SnTe₂ (No. 227), +3% biaxial strain in the (001) plane | PBE+D3(BJ) | volume: 32.4 Å3/atom